Simulation summary

Compound  System  Theory  Remark  k∥-conserving fraction of electron reflection  Interband reflection probability of electrons
fcc Rh(100) with 7.8 N atoms per nm², deposited at random and annealed  mean of 2 samples, 116 Å² surface cell  r2SCAN meta-GGA  not checked against measurements  0.38  0.44